First-principles data

rev-vdW-DF2 gives *CH2CCHC → *CHCCHC + *H over Ru(0001) a carbon-hydrogen distance in the activated complex (bond being broken) of 1.51 angstrom, a TS imaginary mode frequency with a frozen slab (absolute value) of 830 cm⁻¹, a q_ads(TS), net Bader charge of -0.92 e and a zero-point energy contribution to the forward activation barrier of -0.14 eV.

rev-vdW-DF2 gives the reaction CH3CH2OH* → CH3CHOH* + H* on Mo(110) a carbon-hydrogen distance in the activated complex (bond being broken) of 1.49 angstrom, a TS imaginary mode frequency with a frozen slab (absolute value) of 1036 cm⁻¹, a q_ads(TS), net Bader charge of -0.36 e and a zero-point energy contribution to the forward activation barrier of -0.18 eV.

rev-vdW-DF2 gives *CHCHO → *CHCO + *H over Rh(211) a carbon-hydrogen distance in the activated complex (bond being broken) of 1.37 angstrom, a TS imaginary mode frequency with a frozen slab (absolute value) of 730 cm⁻¹, a q_ads(TS), net Bader charge of -0.55 e and a zero-point energy contribution to the forward activation barrier of -0.20 eV.

rev-vdW-DF2 predicts that the surface reaction CH3NC(CH3)O(ads) + O(ads) → CH3C(O)NCH2(ads) + OH(ads) on Ir(111) has a carbon-hydrogen distance in the activated complex (bond being broken) of 1.38 angstrom, a TS H···O distance (bond formation) of 1.35 angstrom, a TS imaginary mode frequency with a frozen slab (absolute value) of 1478 cm⁻¹, a q_ads(TS), net Bader charge of -0.99 e and a zero-point energy contribution to the forward activation barrier of -0.17 eV.